First-principles data

splitting of surface-bound N2H4 into 2 surface-bound NH2 fragments on the (110) face of molybdenum already carrying 7.1 NH per square nanometer, 1.12 nm² of surface per periodic cell by harmonic transition-state theory on optB88-vdW//rev-vdW-DF2 (remark: the same calculation in rev-vdW-DF2 missed its lab check on clean surfaces' barriers; the layer has a lower arrangement that the search missed; the search may have missed a lower arrangement of the layer; any barrier to entering the layer is left out) → log10 of the reactive uptake coefficient at 300 °C, excluding site blocking by the layer 0.0
CH3CH2I* dissociation to C2H5* + I* at the (111) surface of nickel by harmonic transition-state theory on rev-vdW-DF2 (remark: this method missed its lab check on barriers; only an estimate, as no saddle converged) → log₁₀ of the forward rate constant kf (s⁻¹) at 200 °C 7.9, log₁₀ of the forward rate constant kf (s⁻¹) at 300 °C 8.8, log₁₀ of the forward rate constant kf (s⁻¹) at 400 °C 9.4, log10 of the reverse rate constant in s⁻¹ at 300 °C, per site at unit coverages -1.0, log10 of the reactive sticking coefficient at 300 °C 0.0
Ru(0001) with 1 ML of H in fcc sites, C atom (bonded to O, and to Ru of the surface) of intact adsorbed CO, adsorbed at a surface density of 0.99 × 10¹⁴ per cm² by RPBE ΔSCF on r²SCAN+rVV10 geometries (remark: not checked against measurements) → chemical shift of the carbon 1s binding energy relative to carbon bonded to oxygen in CO vapour, corrected by adding the work function of the adsorbate-free surface -5.39 eV
vacuum-separated Hf0.5Zr0.5O2 (101) slab containing 8 cation planes and constructed from the non-centrosymmetric orthorhombic structure (space group Pca2_1), spontaneous polarization along c, Hf/Zr/Hf/Zr plane sequence, 1 NH2⁻/37 Å² added to the + face, 1 H⁺/37 Å² to the − face by r²SCAN+rVV10 (remark: not checked against measurements) → interlayer spacing between cation layers 1 and 2 (numbered from the positively polarized surface) 1.655 angstrom, interlayer spacing between cation layers 2 and 3 (numbered from the positively polarized surface) 1.861 angstrom, interlayer spacing between cation layers 3 and 4 (numbered from the positively polarized surface) 1.827 angstrom, interlayer spacing between cation layers 4 and 5 (numbered from the positively polarized surface) 1.819 angstrom, interlayer spacing between cation layers 5 and 6 (numbered from the positively polarized surface) 1.787 angstrom, interlayer spacing between cation layers 6 and 7 (numbered from the positively polarized surface) 1.908 angstrom
an adlayer of atomic Zn on Cu(111), 0.9 nm² cell by RPBE//rev-vdW-DF2 (remark: not checked against measurements; lies above a mixture of thinner and denser layers in rev-vdW-DF2) → mean adsorption energy (per adsorbate, negative for favorable adsorption) at a surface density of 4.4 nm⁻² -0.82 eV, mean adsorption energy (per adsorbate, negative for favorable adsorption) at a surface density of 6.7 nm⁻² -0.84 eV, mean adsorption energy (per adsorbate, negative for favorable adsorption) at a surface density of 8.9 nm⁻² -0.88 eV, mean adsorption energy (per adsorbate, negative for favorable adsorption) at a surface density of 11.1 nm⁻² -0.90 eV, mean adsorption energy (per adsorbate, negative for favorable adsorption) at a surface density of 13.3 nm⁻² -0.92 eV, mean adsorption energy (per adsorbate, negative for favorable adsorption) at a surface density of 15.5 nm⁻² -0.95 eV
amorphous Si3N4 with surface densities of 4.3 NH2 and 4.3 NH per nm², reaction [C5H9O2]* + HfCl4 → Cl* + [C5H9O2]HfCl3 at a full inhibitor layer of pivalic acid (bound by tBuCOOH + NH2* → C5H9O2* + NH3; 3.4 per nm²), less one molecule per cell,, surface cell area 1.16 nm², p = 10 Pa by transition-state theory on optB88-vdW//r²SCAN+rVV10 (remark: not checked against measurements; an unconfirmed saddle; its edge-sharing tetrahedra may be unusually reactive; one patch of a glass that a learned potential made; the slab has a lower form; with estimated vibrations) → log10(r_net / s⁻¹) per site at 150 °C, competing reactions neglected -9.0, log10(r_net / s⁻¹) per site at 250 °C, competing reactions neglected -6.5, log10(r_net / s⁻¹) per site at 350 °C, competing reactions neglected -5.7
adsorbed gold cluster of 4 atoms on clean AlN(10-10), lowest-energy structure found, unreacted with the surface by HSE06+D3(BJ)//r²SCAN+rVV10 (remark: the same calculation in r2SCAN+rVV10 missed its lab check; a larger cell may hold a lower, longer shape) → cluster binding energy per atom vs. separated adatoms on the surface (positive = bound) 0.76 eV, per-atom atomisation energy of the adsorbed cluster into gas-phase atoms, leaving the clean slab 2.96 eV, fragmentation energy into adsorbed clusters of 2 and 2 atoms 0.44 eV
InGaZnO4 (indium gallium zinc oxide) (P2/m), fluorine-on-oxygen substitution next to a lithium-on-zinc substitution, Ga and Zn ordered in rows, charge +2, spin 1, on the O site with 3 In and 1 Zn at a mean 2.12 Å, about C1 symmetry, nucleus: F with 1 Li at 2.04 Å and 3 In at 2.29 to 2.33 Å, part of the defect, 2.79 Å from the atom with the most spin by HSE06 hybrid DFT (remark: in a test radical the isotropic part was over 25% off the all-electron value) → smallest-magnitude principal value of the ¹⁹F hyperfine tensor 0.66 MHz, ¹⁹F principal hyperfine coupling constant (intermediate in magnitude) 10.4 MHz, ¹⁹F hyperfine A-tensor eigenvalue with the largest absolute value -11.1 MHz, core-polarization contribution to the isotropic ¹⁹F hyperfine constant -5.72 MHz
aqueous-phase scission of the yttrium–oxygen bond in YCl2(H2O)-OY(OH)2(H2O) (a molecular model for Y2O3) by H2O2 (whose oxygen–oxygen bond stays intact), microsolvated by 3 extra waters, 1 mol/L etchant, metal binds the entering ligand first by B3LYP-D4/C-PCM (remark: this method missed its lab check; the metal has fewer neighbors than in many solids, so may react far more easily than its film; the metal may hold too few waters; ωB97M-V's barriers on metals are below measured ones; forms with a further bridge, which can be much lower, were left out) → rise in G at 25 °C evaluated between the same two points as the ωB97M-V barrier 35.8 kJ/mol
Si(100)-(2×1) with two Cl atoms per dimer, one at each end, surface Si atom (bonded to Cl and 2 Si, and to O of the adsorbate; 1.9 Å below the adsorbate-free surface's top heavy atom) beside reacted benzaldehyde (inserted into a surface Si-Si bond), adsorbed at a surface density of 0.85 × 10¹⁴ per cm² by r²SCAN ΔSCF on r²SCAN+rVV10 geometries (remark: its lab check passed, but had no case like this; other products may be lower) → Si 2p3/2 XPS binding energy referred to the vacuum level of the surface before adsorption and calibrated to a single measured peak 106.45 eV, silicon 2p3/2 core-electron binding energy shift (ΔCEBE) from the same level in the substrate 1.53 eV, Si 2p3/2 core-level shift excluding final-state screening, relative to the same line of the substrate 0.96 eV, final-state component of the Si 2p3/2 CLS (referenced to the substrate line) 0.57 eV
Ti-Al compound TiAl3 (I4/mmm), interstitial fluorine (F_i) diffusion, highest-energy transition state of (001) in-plane migration, F with 3 Al and 1 Ti neighbors by r2SCAN meta-GGA (remark: rough, from a coarse k-mesh) → relaxation volume 10.5 Å^3
gas-phase reaction SiMe3(SMe) → SiMe3 + SMe by a collision-limit estimate on CCSD(T)//PBE0-D3(BJ) (remark: not checked against measurements) → log10 of an upper bound on the high-pressure rate constant in s⁻¹ at 200 °C -22.6, log10 of an upper bound on the high-pressure rate constant in s⁻¹ at 300 °C -15.4, log10 of an upper bound on the high-pressure rate constant in s⁻¹ at 400 °C -10.4
Al2O3 (amorphous, bare surface), reaction SiMe3(NMe2) → SiMe3* + NMe2* (dissociative adsorption), calculated in a cell of 1.11 square nanometers by rev-vdW-DF2//r²SCAN+rVV10 (remark: not checked against measurements; one patch of a glass that a learned potential made) → ΔE_ads of the pre-reaction complex (negative when bound) -1.82 eV, relative energy of the product (non-interacting reactants taken as zero) -2.05 eV, reaction energy (from the separated reactants to the product, at the best site found) -2.61 eV
gaseous SiMeF, name: fluoro(methyl)silicon by ωB97M-V//ωB97X-D3(BJ) → positive-ion energy change on relaxing from the neutral's geometry -0.29 eV, E(anion, optimized) − E(anion, neutral geometry) -0.10 eV
single Sn atom on freestanding 1T-PtSe2 monolayer with one Se vacancy in the top Se layer by RPBE on r²SCAN+rVV10 geometries (remark: the same calculation in r2SCAN+rVV10 missed its lab check; may not be converged) → binding energy at the global-minimum site with respect to the free atom, positive if bound 2.94 eV, energy at the top of the pass-through barrier, relative to the atom far from the sheet -1.15 eV, energy change from an adatom on the pristine sheet to the most stable site -1.87 eV, transition-state energy for passing through the sheet, relative to an adatom on the pristine sheet -0.08 eV
the aqueous equilibrium [Zn(H2O)6]²⁺ + CN⁻ ⇌ [Zn(CN)(H2O)5]⁺ + H2O, ligand, in any protonation state: cyanide by LC-ωPBE-D3(BJ)/SMD//B3LYP-D4 with no outer waters (remark: the same calculation in ωB97M-V/SMD missed its lab check; the method's mean absolute error on like measurements is 8.8 log units) → binding constant expressed as log10 K at 25 °C 11.6
Si(CH3)3(N(CH3)2) + AlCl3 → SiCl(CH3)2(N(CH3)2) + Al(CH3)Cl2 (gas phase, ligand exchange) by PW6B95-D3(BJ)//ωB97X-D3(BJ) (remark: not checked against measurements) → ΔrH(298 K) 14.4 kJ/mol
gaseous PbCl4, name: lead tetrachloride by ωB97M-V//ωB97X-D3(BJ) → Cl 3p character of the excess-electron orbital in the relaxed anion 64 %, Pb 6s character of the excess-electron orbital in the relaxed anion 33 %, √⟨r²⟩ of the excess-electron orbital at the anion's equilibrium structure 2.5 angstrom
bare W(110) slab, reaction EtSH → C2H5S* + H* (by C-H scission; EtSH = ethanethiol), surface cell area 1.13 nm², p = 10 Pa by transition-state theory on rev-vdW-DF2//r²SCAN+rVV10 (remark: this method missed its lab check on sticking probabilities; with estimated vibrations) → log10 of the rate constant from the adsorbed state in s⁻¹ at 250 °C 7.1
gas-phase reaction Hf(N(CH3)2)3Cp + C6H5OH → Hf(OC6H5)(N(CH3)2)3 + CpH, second reactant: a molecular model of a phenolic hydroxyl; surface modeled: an oxidised carbon mask, or a resist by transition-state theory with Eckart tunneling on PW6B95-D3(BJ)//ωB97X-D3(BJ) (remark: not checked against measurements) → log₁₀ of the second-order rate constant (cm³ molecule⁻¹ s⁻¹) in the infinite-pressure limit at 100 °C -23.7, log₁₀ of the second-order rate constant (cm³ molecule⁻¹ s⁻¹) in the infinite-pressure limit at 200 °C -22.3, log₁₀ of the second-order rate constant (cm³ molecule⁻¹ s⁻¹) in the infinite-pressure limit at 300 °C -21.3, log₁₀ of the second-order rate constant (cm³ molecule⁻¹ s⁻¹) in the infinite-pressure limit at 400 °C -20.5
Hf0.5Zr0.5O2:Ge (Pca2₁, Ge on 6.25% of cation sites), single-domain (111) epitaxial film at 0% in-plane biaxial strain, single Hf15Zr15Ge2O64 SQS, 1 ∥ long axis, 3 ∥ polarization defined relative to the fluorite phase by r2SCAN meta-GGA (remark: not checked against measurements) → d33,eff of a clamped film along the film normal -5.11 pm/V
H⁻ + MoH5⁺ (rearranged) ion-pair channel of gas-phase MoH6 under electron impact by r²SCAN-D4//ωB97X-D3(BJ) (remark: not checked against measurements) → thermodynamic threshold energy at 0 K 9.55 eV
(110) twin grain boundary in MnP-type NiSi decorated with interstitial C atoms, number of solute atoms per unit GB area = 1.47 nm⁻² by r2SCAN meta-GGA → shortest C-Si contact 1.84 angstrom, shortest C-Ni contact 1.96 angstrom, C solute Bader net charge -2.33 e, grain boundary expansion relative to the clean boundary, measured along the boundary normal 0.10 angstrom
α-quartz SiO2 (P3221), As on Si's site next to P on Si's site, charge -1, spin 1/2, about C1 symmetry, nucleus: O with 1 P at 1.45 Å, 2.76 Å from the atom with the most spin by PBEsol on HSE06 geometries (remark: this charge is never the stable one) → isotropic ¹⁷O HFCC -52.1 MHz, electron–nuclear dipolar coupling constant T for ¹⁷O (A∥ = A_iso + 2T) -3.16 MHz, quadrupolar coupling constant χ of oxygen-17 -3.92 MHz, net spin within the atom's Voronoi cell 0.047 electrons
intermediate in the aqueous cleavage of the Ge-Si bond of Ge(OSiH3)(SiH3)2-SiH3 (a cluster model of SiGe under its native oxide) by HF2⁻, 3 further explicit waters, etchant at 1 mol/L, associative path; at this point: adduct by ωB97M-V/SMD//B3LYP-D4 → Ge–Si(leaving group) Wiberg bond index 0.96, intrinsic atomic orbital (IAO) charge on the Ge center 0.32 e, leaving-silicon IAO charge 0.44 e, Wiberg bond index of the newly formed Ge–F bond 0.16
coincidence interface of Rh(111) with N-terminated TiN(111), near-coincidence 16:13 cell, rotated through 13.9°, TiN layer under -0.4% and -0.4% in-plane strain by RPBE (remark: the same calculation in r2SCAN missed its lab check; an idealized interface) → work of adhesion, Wad 1.33 J/m2
reaction Co(CO)(NO)(OH2)(g) + e⁻ → Co(CO)(NO)⁻(g) + H2O⁺(g) + e⁻ by r²SCAN-D4//ωB97X-D3(BJ) (remark: not checked against measurements) → thermodynamic threshold energy at 0 K 11.72 eV
unimolecular decomposition of the free MoCl5 cation to Cl + MoCl4⁺ by ωB97M-V//ωB97X-D3(BJ) (remark: not checked against measurements) → ΔE of dissociation at 0 K 1.19 eV
2H-MoSe2, interstitial silicon atom by HSE06 hybrid DFT (remark: a lower state may be missing; this method missed its lab check) → upper limit of the stable charge-state range 2 e
CuAu-ordered Ga0.5Al0.5As (P-4m2), iron-on-gallium substitution, ordered alloy, under the most favorable growth conditions for the defect, Δμ_Fe = 0 eV and Δμ_Ga = -0.69 eV relative to the elemental phases by r²SCAN with HSE06 band edges (remark: not checked against measurements) → E_f(q = 0, EF = E_VBM) 0.94 eV, E_f(q = -1, EF = E_VBM) 1.85 eV, E_f(q = -2, EF = E_VBM) 3.86 eV, formation energy with the Fermi level at midgap 0.93 eV
zinc-blende Si0.5Ge0.5, interstitial iron atom, an ordered alloy, charge 0, spin 1, about Td symmetry, nucleus: Ge with 4 Si at 2.39 to 2.42 Å and 1 Fe at 2.80 Å, 2.8 Å from the atom with the most spin, mean of 6 alike by DD-PBE0 on HSE06 geometries (remark: the isotropic part lacks core polarization) → isotropic hyperfine coupling A_iso of the ⁷³Ge nucleus -5.17 MHz, anisotropic ⁷³Ge hyperfine coupling constant b (A∥ = a + 2b) 0.33 MHz
gas-phase dissociative ionization e⁻ + MgH(NMe2) → Mg(NMe2)⁺ + H + 2 e⁻ by PBE0-D3(BJ)//ωB97X-D3(BJ) (remark: not checked against measurements; a ground state's spin is unsure) → thermodynamic threshold energy at 0 K 9.55 eV